Simulation summary

r²SCAN run on Pb2LiCuS2F2 (P-4m2), -1.2% biaxial strain in the (001) plane finished: volume = 17.0 Å³ per atom